## YMg₄Eu₃ [#123]
PBEsol results
lowest optical phonon at the zone centre (negative if imaginary): 51.72 cm⁻¹

## NbPt [P2/m]
MACE-MPA-0 (machine-learned potential) results
lowest optical phonon at the zone centre (negative if imaginary): 76.15 cm⁻¹

## Fe2AgAl3 [P4/mmm]
HSE06 results
lowest optical phonon at the zone centre (negative if imaginary): -45.61 cm⁻¹

## Ru7Co3 [P-6m2]
PET-OMat-S (machine-learned potential) results
lowest optical phonon at the zone centre (negative if imaginary): 52.26 cm⁻¹

## Cd₄Mg₂Se₅S [#1]
PET-OMat-S (machine-learned potential) results
lowest optical phonon at the zone centre (negative if imaginary): 38.96 cm⁻¹

## Lu5BiS4 [Immm]
PET-OMAD-S (machine-learned potential) results
lowest optical phonon at the zone centre (negative if imaginary): -45.54 cm⁻¹

## InNi₂U [#225]
BEEF-vdW results
lowest optical phonon at the zone centre (negative if imaginary): 51.39 cm⁻¹

## SnCdSSe [Pmmn]
PBEsol results
lowest optical phonon at the zone centre (negative if imaginary): 18.72 cm⁻¹

## Ag₃Ni₁₂Fe [#123]
PBEsol results
lowest optical phonon at the zone centre (negative if imaginary): 74.95 cm⁻¹

## SnCdSeTe, 2D form, +2% biaxial strain in its plane
r2SCAN results
lowest optical phonon at the zone centre (negative if imaginary): 17.80 cm⁻¹

## Li7Ag2 [P-31m]
MACE-MPA-0 (machine-learned potential) results
lowest optical phonon at the zone centre (negative if imaginary): 74.39 cm⁻¹

## NiTa₂Si₂ [#127]
PET-OMat-S (machine-learned potential) results
lowest optical phonon at the zone centre (negative if imaginary): 46.75 cm⁻¹

## Sn₂TaTi₃ [#164]
PBEsol results
lowest optical phonon at the zone centre (negative if imaginary): 97.36 cm⁻¹

## V₂CdO₄ [#63]
PBEsol results
remark: not the ground state
lowest optical phonon at the zone centre (negative if imaginary): 85.78 cm⁻¹

## PbPt₈ [#139]
GFN1-xTB (tight binding) results
lowest optical phonon at the zone centre (negative if imaginary): 52.81 cm⁻¹

## PtAs [#194]
HSE06 results
lowest optical phonon at the zone centre (negative if imaginary): 30.82 cm⁻¹

## Al₂Ir₃Mn [#123]
r2SCAN results
remark: not the ground state
lowest optical phonon at the zone centre (negative if imaginary): 97.18 cm⁻¹

## AgK₅O₂Po [#123]
HISS results
lowest optical phonon at the zone centre (negative if imaginary): 60.38 cm⁻¹

## SnSc₅S₄ [#87]
PET-OMat-S (machine-learned potential) results
lowest optical phonon at the zone centre (negative if imaginary): 87.66 cm⁻¹

## TlLiKP [#160]
PBEsol+D3(BJ) results
lowest optical phonon at the zone centre (negative if imaginary): 90.23 cm⁻¹

## Rh2CoAl4 [P4/mmm]
PBEsol results
lowest optical phonon at the zone centre (negative if imaginary): 130.0 cm⁻¹

## Fe₂MnTa₃ [#123]
PET-OMat-S (machine-learned potential) results
lowest optical phonon at the zone centre (negative if imaginary): 74.86 cm⁻¹

## WNi4Al [F-43m]
MACE-MPA-0 (machine-learned potential) results
lowest optical phonon at the zone centre (negative if imaginary): -78.35 cm⁻¹

## C₁₆H₂₂O₈ [#2], at 2 GPa
r2SCAN+D3(BJ) results
lowest optical phonon at the zone centre (negative if imaginary): 67.21 cm⁻¹